{"formula": "YFeO3", "sg": "Pm-3m", "xc": "SevenNet-0 (machine-learned potential)", "lowest optical phonon at the zone centre (negative if imaginary) [cm⁻¹]": -196.4}
{"formula": "Cs₄HfGeCl₁₂", "sg": "R3̄m, rhombohedral", "xc": "DFT-PBE", "lowest optical phonon at the zone centre (negative if imaginary) [cm⁻¹]": 22.47}
{"formula": "zinc-blende gallium(III) arsenide", "case": "under uniaxial strain of +1.6% in the [110] direction", "xc": "bond-order (force field)", "lowest optical phonon at the zone centre (negative if imaginary) [cm⁻¹]": 302.0}
{"formula": "Ga₂In₂AsSb₃", "sg": "Pm, monoclinic", "xc": "MACE-MPA-0 (machine-learned potential)", "lowest optical phonon at the zone centre (negative if imaginary) [cm⁻¹]": 39.63}
{"formula": "Ti₂V₂Si₃Ge", "sg": "Pm, monoclinic", "xc": "MACE-MPA-0 (machine-learned potential)", "lowest optical phonon at the zone centre (negative if imaginary) [cm⁻¹]": 126.3}
{"formula": "Cd2SeTe", "sg": "R3m", "xc": "DFT-PBE", "lowest optical phonon at the zone centre (negative if imaginary) [cm⁻¹]": 31.95}
{"formula": "In₂Al₂SbAs₃", "sg": "R3m, rhombohedral", "xc": "GFN1-xTB (tight binding)", "lowest optical phonon at the zone centre (negative if imaginary) [cm⁻¹]": -37.00}
{"formula": "V2GeSn", "sg": "P3m1", "xc": "DFT-PBE", "lowest optical phonon at the zone centre (negative if imaginary) [cm⁻¹]": 142.6}
{"formula": "Sn₃Ge", "sg": "P4̄m2, tetragonal", "xc": "PET-OMAD-S (machine-learned potential)", "lowest optical phonon at the zone centre (negative if imaginary) [cm⁻¹]": 39.40}
{"formula": "hexagonal close-packed elemental silver", "case": "(101̄0) biaxial strain, ε = +2.4%", "xc": "DFT (LDA)", "lowest optical phonon at the zone centre (negative if imaginary) [cm⁻¹]": 60.03}
{"formula": "ScAlN₂", "sg": "P3̄m1, trigonal", "case": "(0001) biaxial strain, ε = +1.5%", "xc": "DFT-PBEsol", "lowest optical phonon at the zone centre (negative if imaginary) [cm⁻¹]": 121.8}
{"formula": "SnGeSi2O8", "sg": "Pmmm", "xc": "MACE-MPA-0 (machine-learned potential)", "lowest optical phonon at the zone centre (negative if imaginary) [cm⁻¹]": 51.41}
{"formula": "ZrHfMoSi₆", "sg": "P2, monoclinic", "xc": "MACE-MPA-0 (machine-learned potential)", "lowest optical phonon at the zone centre (negative if imaginary) [cm⁻¹]": 110.2}
{"formula": "GaAlO3", "sg": "R32", "case": "at 7.5 GPa", "xc": "DFT-PBE", "lowest optical phonon at the zone centre (negative if imaginary) [cm⁻¹]": 191.5}
{"formula": "Sn4Se5S3", "sg": "Cm", "xc": "PBE+D3(BJ)", "lowest optical phonon at the zone centre (negative if imaginary) [cm⁻¹]": 58.71}
{"formula": "Ga5AlAs6", "sg": "Cm", "xc": "GFN1-xTB (tight binding)", "lowest optical phonon at the zone centre (negative if imaginary) [cm⁻¹]": 45.70}